First-principles data

At the r2SCAN level, cubic Fr4NaHg3F12 [Im-3m] shows a states at Fermi level with spin-orbit coupling of 0.29 per eV per atom.
According to r2SCAN, Ti4W2Si3C3 [C2/c] has a states at Fermi level with spin-orbit coupling of 0.46 per eV per atom and a cohesive energy with spin-orbit coupling of 6.51 eV/atom.
According to r2SCAN, monoclinic YCrOTe2 [C2/m] has a states at Fermi level with spin-orbit coupling of 0.23 per eV per atom.
According to r2SCAN, orthorhombic Ca3Pt2In [Immm] has a states at Fermi level with spin-orbit coupling of 0.60 per eV per atom.
At the r2SCAN level, Ir2InSi [P2/m] shows a states at Fermi level with spin-orbit coupling of 0.20 per eV per atom.
According to r2SCAN, orthorhombic La6Ni2Au [Immm] has a states at Fermi level with spin-orbit coupling of 0.84 per eV per atom.
At the r2SCAN level, rhombohedral ScMg8Pt6 [R-3] shows a states at Fermi level with spin-orbit coupling of 0.37 per eV per atom and a cohesive energy with spin-orbit coupling of 4.02 eV/atom.
According to r2SCAN+rVV10, tetragonal NH4Te2 [I-42m] has a states at Fermi level with spin-orbit coupling of 0.13 per eV per atom.
At the r2SCAN level, cubic ScRh2Bi [Fm-3m] shows a states at Fermi level with spin-orbit coupling of 1.29 per eV per atom.
At the r2SCAN level, hexagonal SrPt3Si2 [P6/mmm] shows a states at Fermi level with spin-orbit coupling of 0.57 per eV per atom.
According to r2SCAN+rVV10, LaIrCl [P-3m1] has a states at Fermi level with spin-orbit coupling of 0.26 per eV per atom and a cohesive energy with spin-orbit coupling of 5.76 eV/atom.
At the r2SCAN level, monoclinic Sr2Pt6GaGe [C2/m] shows a states at Fermi level with spin-orbit coupling of 0.33 per eV per atom.